| Compound | Space group | System | Functional | Remark | Result |
|---|---|---|---|---|---|
| MgSnSi$_{2}$O$_{7}$ | C2 | - | SevenNet-0 (machine-learned potential) | - | lowest optical phonon at the zone centre (negative if imaginary) 97.62 cm⁻¹ |
| LaEuTi$_{2}$O$_{6}$ | P4/mmm | - | DFT (PBEsol) | doubtful | density of states within about 0.2 eV of the Fermi level 0.344 states/eV per atom; spin polarisation near the Fermi level 24.85 % |
| SnC (tin carbide) | P6$_{3}$mc | +0.8% strain applied along the [11-20] axis | TPSS | - | electron effective mass 0.06 m_e |
| NaCd2InS4 | I-42m | on the lattice of AgCd2InS4 | DFT (PBEsol) | - | elastic constant C33 69.97 GPa; elastic constant C44 15.88 GPa; Poisson's ratio (Hill average) 0.422; longitudinal speed of sound in a polycrystal 4.221 km/s; transverse speed of sound in a polycrystal 1.554 km/s; elastic Debye temperature 181.2 K |
| In$_{5}$Sb$_{3}$As$_{2}$ | C2 | - | r2SCAN meta-GGA | - | formation energy -0.29 eV/atom |
| ScGa$_{3}$Al$_{3}$N$_{7}$ | Cm | -4.5% strain applied along the [010] axis | DFT (PBEsol) | - | hole mass (harmonic mean over directions) 0.907 m_e; energy relative to the unstrained cell 21.46 meV/atom; uniaxial stress, positive in tension -13.69 GPa |
| RbKSrCr$_{2}$O$_{8}$ | R3m | +4.5% (0001) biaxial strain | HSE06 hybrid DFT | - | volume 16.8 Å³/atom |
| Nb$_{3}$AlN$_{2}$ | P6$_{3}$/mmc | - | HSEsol | - | volume 12.7 Å³/atom |
| Be$_{2}$Zn$_{2}$STe$_{3}$ | Pmm2 | external pressure of 1 GPa | r2SCAN meta-GGA | - | onset of strong absorption (10 per μm) 3.317 eV; reflectance at 589 nm 23.74 %; refractive index at 589 nm 2.900; extinction coefficient at 589 nm 0.009; refractive index at 193 nm 2.100; extinction coefficient at 193 nm 2.640 |
| ScHfTaO$_{6}$ | P-31c | -1.5% (0001) biaxial strain | HSE06 hybrid DFT | - | strain normal to the (0001) plane 1.710 % |
| Sn3Bi2Se6 | P-31m | - | PET-MAD-S 1.6 (machine-learned potential) | - | volume 29.5 Å³/atom |
| K$_{2}$CdSnI$_{6}$ | R3 | +1% (0001) biaxial strain | DFT (PBEsol) | - | calculated band gap 1.16 eV |